SiSSe [P2_1/c], ε_[001] = +2%, uniaxial by rev-vdW-DF2 -> calculated band gap 2.47 eV
chlorine [Cmce] by rev-vdW-DF2 -> calculated band gap 2.08 eV
H3GaNF3 [Aem2], +2.25% biaxial strain in the (010) plane by HSE06@PBE -> calculated band gap 7.47 eV
arsenic monoselenide [C2/c], under 3 GPa by HSE06+D3(BJ) -> calculated band gap 1.34 eV; vs measured: AsSe (amorphous) at ambient pressure: optical gap = 1.55 eV (298 K, glass; edge at 15% transmission, 0.178 cm thick (absorption about 8 cm-1), optical transmission)
HfRh4Ag2Si [P4/mmm] by HSE06 hybrid DFT -> calculated band gap 0.00 eV
ScTa3O9 [Pnma] by DFT (PBEsol) -> calculated band gap 2.72 eV
CrPt9Au2 [P4/mmm] by r2SCAN meta-GGA -> calculated band gap 0.00 eV
C4H4GaI3N2 [P-1] by rVV10 -> calculated band gap 2.07 eV
La5V2O12 [C2/m], spins alternating (110) planes by r2SCAN meta-GGA -> calculated band gap 1.00 eV
SnGeSe4, atomically thin sheet by HSE06 hybrid DFT -> calculated band gap 0.90 eV
Ti4SnS10 [C2/m], +3.6% biaxial strain in the (001) plane, other dimensions held by HSE06+D3 -> calculated band gap 1.09 eV
Pd10InHgSe2 [I4/mmm] by HSE06 hybrid DFT -> calculated band gap 0.00 eV
Be2Sn2P3As [C2] by QSGW -> calculated band gap 1.57 eV
Ca3CoO [Pm-3m] by DFT-LDA -> calculated band gap 0.00 eV
Hf2SnGeO8 [Cmmm] by HSE06 hybrid DFT -> calculated band gap 3.74 eV
IrMgIn3 [Pm-3m], in the CoMgIn3 lattice by HSE06 hybrid DFT -> calculated band gap 0.00 eV